DFT results

Compound & Case & Functional & Remark & Initial-state Zn 1s binding-energy shift (relative to its element's mean in the defect-free film) [eV] & Initial-state Zn 1s binding-energy shift (relative to the same atom without the defect) [eV] \\
\hline
amorphous In-Ga-Zn oxide (In:Ga:Zn = 1:1:4) & Zn atom (bonded to 5 O; 3.81 Å from the defect) at interstitial H (charge +1; as a hydroxyl; nearest metals Zn at 2.5 Å, Zn at 2.5 Å, Zn at 2.6 Å, Zn at 2.7 Å and Ga at 3.2 Å) & r2SCAN & not checked against measurements; a learned potential made the glass; without the cell's charged background, about 0.2 eV higher per unit of positive charge; with the core hole its sign may differ & -0.29 & -0.01 \\